First-principles data

With SCAN, we obtain for monoclinic Al3In5Ga2As10 [Pm, monoclinic] a theoretical bandgap of 0.41 eV.